{"compound": "hydroxylated α-Al2O3(0001), with 15.3 bridging OH per nm²", "system": "Ta atom (bonded to 5 F, and to O of the surface) of intact adsorbed TaF5, coverage 0.73 per nm²", "method": "r²SCAN ΔSCF on r²SCAN+rVV10 geometries", "remark": "not checked against measurements; a bond of the surface opens; less sure for a transition metal in a compound", "initial-state part of the Ta 4f7/2 shift (relative to Ta bonded to 5 F in gaseous TaF5) [eV]": -1.57}
{"compound": "amorphous Si3N4 (NH2: 4.3 nm⁻², NH: 4.3 nm⁻²)", "system": "Ta atom (bonded to 5 Cl, and to N of the surface) of intact adsorbed TaCl5, coverage 0.86 per nm²", "method": "r²SCAN ΔSCF on r²SCAN+rVV10 geometries", "remark": "not checked against measurements; one small patch, and a learned potential made the glass; the surface is metastable, as it has a lower form; a bond of the surface opens; less sure for a transition metal in a compound", "initial-state part of the Ta 4f7/2 shift (relative to Ta bonded to 5 Cl in gaseous TaCl5) [eV]": -2.10}